{"compound": "La2Zn2Cu", "space_group": "C2/m", "method": "r²SCAN", "electronic density of states near the Fermi level (within about 0.2 eV) [states/eV per atom]": 0.721, "shear modulus (VRH average) [GPa]": 16.57, "modulus of elasticity (Hill average) [GPa]": 44.98, "Poisson's ratio νH in the Hill approximation": 0.357, "polycrystalline longitudinal sound velocity [km/s]": 3.320, "transverse sound velocity vt of the polycrystalline aggregate [km/s]": 1.565}
{"compound": "Ga₆TeSe₂S₃", "space_group": "#156", "system": "uniaxially strained by +0.5% along [11̄00]", "method": "r2SCAN+D3(BJ)", "average volume per atom [Å3/atom]": 24}
{"compound": "Mn₃CrMo₄", "space_group": "#123", "method": "MACE-MPA-0 (machine-learned potential)", "average volume per atom [Å3/atom]": 13}
{"compound": "Co₂IrTi₃", "space_group": "#164", "method": "GGA-PBEsol", "electronic density of states near the Fermi level (within about 0.4 eV) [states/eV per atom]": 1.006, "spin polarisation near the Fermi level [%]": 9.92, "highest spin moment of any atom [Bohr magnetons]": 1.152}
{"compound": "Ti₂SrCaO₆", "space_group": "#121", "system": "at p = 4 GPa", "method": "rigid-ion Morse (force field)", "average volume per atom [Å3/atom]": 11}
{"compound": "Cd3Be2Se5", "space_group": "Imm2", "method": "SevenNet-0+D3(BJ) (machine-learned potential)", "lowest optical-branch frequency at the BZ center (negative for an imaginary mode) [cm⁻¹]": 29.73}
{"compound": "Mg₂Co₃Ti₂", "space_group": "#160", "method": "SevenNet-l3i5 (machine-learned potential)", "C44 [GPa]": 24.96, "Poisson's ratio νH in the Hill approximation": 0.399, "polycrystalline longitudinal sound velocity [km/s]": 4.910, "transverse sound velocity vt of the polycrystalline aggregate [km/s]": 2.014, "Debye temperature from elastic wave velocities [K]": 279.3}
{"compound": "Fe₂Sb₃", "space_group": "#167", "method": "rVV10", "electronic density of states near the Fermi level (within about 0.2 eV) [states/eV per atom]": 0.806, "spin polarisation near the Fermi level [%]": -16.13, "highest spin moment of any atom [Bohr magnetons]": 0.748}
{"compound": "MgAl2Nb6C3", "space_group": "Cc", "method": "PET-MAD-S 1.6 (machine-learned potential)", "shear modulus (VRH average) [GPa]": 97.62, "modulus of elasticity (Hill average) [GPa]": 242.6, "maximum zone-centre vibrational frequency of the computational cell [cm⁻¹]": 648.9, "total energy minus that of the Cm configuration in which 67% of pairs are unlike [meV per atom]": 0.022, "Poisson's ratio νH in the Hill approximation": 0.242, "polycrystalline longitudinal sound velocity [km/s]": 6.784}
{"compound": "tetragonal barium tungstate", "system": "biaxially strained by -0.75% in the (001) plane", "method": "r²SCAN", "(001) out-of-plane strain [%]": 0.795}
{"compound": "PdIn2F5", "space_group": "P4/mmm", "system": "-1% biaxial strain in the (001) plane", "method": "GGA-PBEsol", "theoretical energy band gap [eV]": 0.0}
{"compound": "CuPt₅P", "space_group": "#123", "method": "rSCAN", "remark": "doubtful: it includes the strain energy of another functional's geometry", "ΔEf [eV per atom]": -0.3}